* Zr4C2SbS [P-6m2], (11-20) surface, 6.8 Å film: DFT-HSE06 (remark: doubtful: it includes the strain energy of another functional's geometry) surface energy 2.05 J/m²
* NiPd3(0001) surface [P63/mmc], 8.8 Å film: PBEsol+DMFT largest lasting moment of a d shell in the paramagnet 0.931 μB, largest instantaneous moment of a d shell 1.047 μB
* Cu2GeO4 [Fddd], point defect W_{Cu}, 1 in 8: DFT-HSE06 (remark: doubtful: it includes the strain energy of another functional's geometry) substitution energy 0.90 eV
* Ca3Mg7Zn2 [R-3m], point defect Au_{Zn}, 1 in 8: DFT-r2SCAN lattice constant a 6.116 Å, lattice constant c 28.22 Å, mean distance from the doped site to its 6 nearest neighbours 2.752 Å, change in volume per atom 0.018 %
* Ge3Si2Sn3 [Cm]: PBEsol+D3(BJ) (remark: doubtful: it includes the strain energy of another functional's geometry) energy of formation 0.06 eV per atom
* tetragonal perovskite HfO3Sr, point defect Sc_{Sr}, 1 in 6: WC (remark: doubtful: the cell's symmetry or starting geometry may have kept it from a lower structure) calculated widest gap near the Fermi level 3.970 eV, calculated gap between filled and empty levels 0.000 eV [lab value: undoped HfO3Sr (cubic perovskite, Pm-3m): band gap = 6.1 eV]
* Al5GaP3Sb3 [Pmm2]: DFT-r2SCAN lattice constant a 4.110 Å, lattice constant b 12.42 Å, lattice constant c 5.766 Å
* Al4Ga4N7P [Cm], point defect V_{Ga}^0 (site 2 of 4), 32-atom cell, from the pure elements: DFT-r2SCAN defect formation energy 5.85 eV
* FeGeO3 clinopyroxene(001) surface [C2/c], 7.5 Å film: DFT-PBEsol net moment 0.80 μB per atom
* Hf3Ti2S10 [C2/m], sheet, 2 layers: r²SCAN+D3(BJ) electron affinity 5.69 eV
* LaY2Sc2 [P4/mbm], (101) surface, 11.5 Å film: DFT-r2SCAN mean distance to the nearest neighbour 3.237 Å, distance between the film's outermost nuclei 10.85 Å, shortest distance between two atoms 3.066 Å
* As3BaMn3 [P63/m]: MACE-MPA-0 (machine-learned potential) shear modulus (Hill average) 28.65 GPa, Young's modulus (Hill average) 72.97 GPa, elastic constant C11 79.42 GPa, elastic constant C12 39.79 GPa, elastic constant C13 29.50 GPa, elastic constant C33 133.5 GPa
* Bi8La4Zn3 [Fmm2], point defect La_{i}^0, 30-atom cell, from the pure elements: PET-OMAD-S (machine-learned potential) defect formation energy 0.27 eV
* SbSe2 [C2/m]: DSH calculated band gap 1.15 eV
* Ag2CdS2Se2Si(110) surface [Fmm2], 14.1 Å film: PET-OMAD-S (machine-learned potential) surface energy 0.58 J/m²
* AlNbO6Sr2 [Fm-3m]: vdW-DF-cx calculated widest gap near the Fermi level 2.992 eV, calculated gap between filled and empty levels 2.992 eV
* AgAuTi4 [P4/mmm], point defect V_{Ti}^0 (next to 4 Au and 8 Ti), 24-atom cell, from the pure elements: DFT-PBEsol defect formation energy 2.77 eV
* B5N2PAs2 [Cm], neutral N vacancy (site 1 of 2), 30-atom cell, from the pure elements: DFT (LDA) (remark: doubtful: it includes the strain energy of another functional's geometry) defect formation energy 4.66 eV
* CGe2Si3 [Cm]: LAK density of states within about 0.4 eV of the Fermi level 0.017 states/eV per atom
* Pt2SrZn4 [P42/mnm]: DFT-PBEsol density of states within about 0.4 eV of the Fermi level 0.294 states/eV per atom
* BaCaInZn [F-43m], point defect Zr_{Ca}, 1 in 8: DFT-r2SCAN (remark: doubtful) density of states within about 0.4 eV of the Fermi level 0.658 states/eV per atom
* Cu2PdTi2Zn2(10-11) surface [R-3m], 3.6 Å film: HISS (remark: doubtful: it includes the strain energy of another functional's geometry) surface energy 1.51 J/m²
* rock-salt NpS(110) surface, 9.6 Å film: PBEsol+SOC net moment 1.72 μB per atom
* CaF6Rb2Zn [Fm-3m], point defect Br_{F}, 1 in 24: DFT-r2SCAN calculated widest gap near the Fermi level 5.642 eV, calculated gap between filled and empty levels 5.642 eV